We ran RPBE//rev-vdW-DF2 on the reaction cyclo[CCCHCHCH]* → CCHCHCHC* on Si-terminated ZrSi2(021) (axes c < a < b) (remark: not checked against measurements) and found that its reaction energy with each species adsorbed separately is 0.76 eV.

When a dangling-bond center Ga2Al≡As• near the interface between Al2O3 and an As-terminated GaAs(001) substrate (depth 1.0 Å in GaAs from interface 2, between its lower As-terminated (001) face and Al2O3) is calculated with HISS (remark: one site in one model; the same calculation in HSE06 failed its lab check on Si and SiC), the thermodynamic charge-state transition energy (+1/-1) from the valence band top of GaAs is 1.26 eV.

When the reaction SiMe3(NMe2) → SiC4H12N* + CH3* (SiMe3(NMe2) = (dimethylamino)trimethylsilane) on bare WC(0001), ending in W (0.88 nm² cell) is calculated with optB88-vdW//r²SCAN+rVV10 (remark: not checked against measurements), the energy of the adsorbed products relative to the separated reactants, with surface annealing is -2.60 eV.

When the reaction [C11H19O2]* + Ru(tmm)(CO)3 → [C11H19O2]Ru(tmm)(CO)2* + CO (Ru(tmm)(CO)3 = tricarbonyl(trimethylenemethane)ruthenium) at a full inhibitor layer of 2,2,6,6-tetramethyl-3,5-heptanedione (enol) (bound by Hthd + NH2* → C11H19O2* + NH3; 1.7 per nm²), less one molecule per cell, on a-Si3N4 with an areal density of 4.3 per nm² for NH2 and 4.3 per nm² for NH (1.16 nm² periodic slab model) is calculated with ωB97M-V//r²SCAN+rVV10 (remark: not checked against measurements; an unconfirmed saddle; its edge-sharing tetrahedra may be unusually reactive; one patch of a glass that a learned potential made; the reference layer relaxed to a lower form; the slab has a lower form), the ETS relative to the separated reactants is 1.30 eV and the surface reaction barrier starting from the adsorbed state is 2.19 eV.

We ran LAK on r²SCAN geometries on an O atom (bonded to 2 In and 2 Ga; to 2 In and 1 Ga without the defect; 2.94 Å from the defect) at an O vacancy holding one H (charge -1; as H on metal; the missing O was bonded to 1 In, 1 Ga and 1 Zn; nearest metals Ga at 1.7 Å, Zn at 1.9 Å, Zn at 2.9 Å, In at 3.2 Å and In at 3.6 Å) in a-InGaZnO4 at a low density of 5.24 g/cm³ (remark: such values missed their lab check; a learned potential made the glass; it may ionize in a larger cell; metals trap two of the electrons, and in HSE06 such forms are almost never as stable as charge +1) and found that its ¹⁷O quadrupole coupling constant (C_Q) is 2.12 MHz.

We ran scalar-relativistic MP2 on the Fe + Cd system (two neutral atoms in free space) (lowest state identified, spin-unrestricted SCF) (remark: less sure, as one determinant describes the pair poorly; unlike r2SCAN's) and found that its N↑ − N↓ at 1.3 Å separation is 0.00.

We ran rev-vdW-DF2 on the band of the symmetric Mo-O stretch of O bonded to Mo (one mode per cell) at the reacting site after the step O-H* + MoO2Cl2 → O-MoO2Cl* + HCl on hydroxylated MgO(111), with 13.1 bridging OH per nm² (slab model with a cell area of 0.9 nm²) (remark: the product may have lower forms) and found that its avg. bond length (stretching bonds) is 1.717 Å.

When O_i migration in Ta2N (No. 162) is calculated with PBEsol on rescaled r²SCAN geometries (remark: not checked against measurements), the migration energy Em within the (001) plane excluding ZPE is 1.44 eV and the activation energy for migration in the (001) plane including r2SCAN zero-point energy is 1.43 eV.

When monoclinic (P21/c) HfO2 with Sc on 3.12% of the cation sites and Ta on 3.12% of the cation sites (stress-free, one quasi-random Hf30ScTaO64 cell) is calculated with LDA (remark: not checked against measurements), the total energy difference with respect to the polar Pca2_1 polymorph is -50.5 meV per formula unit.

When B bound to the Si vacancy in NiSi (No. 62) is calculated with RPBE on rescaled r²SCAN geometries (remark: not checked against measurements), the log10 of the vacancy-to-host-atom ratio at which half of the boron is trapped at 100 °C is -30.1, the log10 of the vacancy-to-host-atom ratio at which half of the boron is trapped at 400 °C is -17.0 and the log10 of the vacancy-to-host-atom ratio at which half of the boron is trapped at 800 °C is -10.9.

When splitting of cyclo[CH(SiCl)CHCHCHCH]* into cyclopentadienyl* and SiCl* on C54-type TiSi2(111) with Si termination is calculated with harmonic transition-state theory on r²SCAN+rVV10//rev-vdW-DF2 (remark: the same calculation in rev-vdW-DF2 missed its lab check on barriers; the surface itself rearranges), the log10 kb (s⁻¹ per site, unit coverages) at 300 °C is 6.2.

When the reaction C5H7O2* + H2 → Hacac + H* at a full inhibitor layer of acetylacetone (enol) (bound by Hacac + OH* → C5H7O2* + H2O; 3.0 per nm²) on hydroxylated m-ZrO2(-111) surface (4.5 bridging OH/nm²) (lateral cell area 1.33 nm², under 10 Pa of gas) is calculated with transition-state theory on rev-vdW-DF2//r²SCAN+rVV10 (remark: r2SCAN+rVV10 missed its lab check on layers' densities and losses), the activation energy of the reaction from the adsorbed state, from the local Arrhenius slope at 250 °C is 2.23 eV, the log10 of the rate constant from the adsorbed state in s⁻¹ at 250 °C is -9.7, the log10(k_rev/s⁻¹) at 250 °C is 11.3 and the decadic logarithm of the reaction probability per incident molecule at 250 °C is -23.8.

When B on Si's site in 4H-SiC (P63mc) (in its lowest form at each charge) is calculated with HSE06 (remark: not checked against measurements), the defect level E(0/-1) − Ev, hydrostatic strain with ΔV/V₀ = -1.5% is 0.284 eV, the defect level E(0/-1) − Ev, hydrostatic strain with ΔV/V₀ = +1.5% is 0.371 eV, the Fermi level above EV at which the stable charge state changes between 0 and -1, with +2% biaxial strain in the (001) plane is 0.400 eV, the (0/-1) charge transition level above the VBM at -1% strain under uniaxial stress along [100], most favorable defect orientation is 0.250 eV and the (0/-1) charge transition level above the VBM at +1% strain under uniaxial stress along [100], most favorable defect orientation is 0.333 eV.

When the gas-phase dissociative ionization e⁻ + AlMeBr → AlMe⁺ + Br + 2 e⁻ is calculated with ωB97M-V//ωB97X-D3(BJ) (remark: not checked against measurements), the reaction threshold energy from thermochemistry at 0 K is 10.49 eV.

When aqueous Zr–N bond cleavage by H2O in Zr(OH)3-NHZr(OH)3 (oxidized Zr nitride surface cluster) (hydrolytic cleavage in neat water with 3 additional explicit waters) is calculated with r²SCAN-D4/SMD//B3LYP-D4 (remark: this method missed its lab check; no saddle was found, so a constrained structure stands in for it; includes the metal's uptake of water; the metal may hold too few waters; forms with a further bridge, which can be much lower, were left out), the Gibbs free energy of activation for Zr–N bond cleavage at 25 °C relative to the separated reactants is -89.0 kJ mol⁻¹.

When the SiH2-Si + OH⁻ reaction in water (Si–Si cleavage, (100)-like edge of the H-capped Si10 cage) (3 extra explicit H2O, [etchant] = 1 M, associative pathway) is calculated with PBE0-D3(BJ)/SMD//B3LYP-D4 (remark: this method missed its lab check; the change with temperature is unreliable), the lg(k/s⁻¹) per bond from Eyring theory at 80 °C and c(etchant) = 1 mol/L is 2.7.